We ran HSE06 on Ga₂SbSe₂ (space group #166) and found that its calculated least direct gap is 0.31 eV.

When silver scandium vanadium telluride (AgScV₂Te₄) (space group #11) is calculated with HSE06, the calculated least direct gap is 1.51 eV.